Calculated properties

compound  symmetry  case  method  result
Sr₂LaTaO₆  R3̄  -  HSE06  strong optical absorption onset E_onset at 10 μm⁻¹ 5.938 eV; optical reflectance for 589 nm light 10.47 %; refractive index n (λ = 589 nm) 1.957; imaginary part of the refractive index at 589 nm 0.000; refractive index n (λ = 193 nm) 2.821; imaginary part of the refractive index at 193 nm 0.433
CuBC₄N₄  P4̄3m  -1% (110) biaxial strain  PBEsol  calculated E_gap 3.29 eV
UV₂  Fd3̄m  +1.5% strain applied along the [001] axis  HISS  D(E) averaged from about 0.2 eV below to about 0.2 eV above EF 1.205 states/eV per atom; strain energy 2.085 meV per atom; tension-positive uniaxial stress 2.765 GPa
RhCo6Pt  P-6m2  -  MACE-MPA-0 (machine-learned potential)  G_VRH 95.84 GPa; Hill Young's modulus EH 250.5 GPa; elastic stiffness c11 350.9 GPa; elastic stiffness c12 163.4 GPa; elastic stiffness c13 128.4 GPa; elastic stiffness c33 401.9 GPa
LaFeSi  P4/nmm  -3% (100) biaxial strain  SevenNet-0 (machine-learned potential)  strain energy 14.72 meV per atom; average of the two in-plane principal stresses (tension taken as positive) -4.033 GPa
HgCd3S3Te  P3m1  on the lattice of HgZn3S3Te  HSEsol  calculated direct band gap 0.223 eV
NiAl₂  C2/m  +0.75% (100) biaxial strain  r2SCAN  longest Ni–neighbour distance in the first coordination sphere 2.911 angstrom; strain perpendicular to the (100) plane -0.415 %
BaAu2HfTe4  I222  -  HSE06  theoretical density 7.201 g/cm³; mean nearest-neighbour distance 2.762 angstrom; lattice constant a 6.954 angstrom; unit cell dimension b 8.953 angstrom; unit-cell edge length c 9.038 angstrom; average distance from the Te site to its 2 nearest neighbors 2.681 angstrom
Ba₂Ca₂PBiS  I4mm  -  SOGGA  formation enthalpy -1.24 eV atom⁻¹
CdPbAs₂  I4̄2d  -  PET-MAD-S 1.6 (machine-learned potential)  bulk elastic modulus 50 GPa
PtSi2O4  P21/c  -2% uniaxial strain along [100]  r2SCAN+rVV10  average volume per atom 10.4 A^3/atom
ordered Sn₀.₅Si₂.₅C  Pmm2  -  HSE06  D(E) averaged from about 0.2 eV below to about 0.2 eV above EF 0.196 states/eV per atom